With PBE+U, we obtain for monoclinic AgVGe2O6 [C2/c, no. 15] a V/N of 12.6 Å3/atom. Calculations on rhombohedral RbLiClBr [R3m, no. 160] with SevenNet-l3i5+D3(BJ) (machine-learned potential) yield a V/N of 26.4 Å3/atom. With PBEsol, we obtain for monoclinic hafnium zirconate (HfZrO4) [C2/m, no. 12] (75% unlike-species pairs, C2/m ordering) a V/N of 14.1 Å3/atom. With PBEsol, we obtain for trigonal AuBSe2 [P3m1, no. 156] a V/N of 19.0 Å3/atom.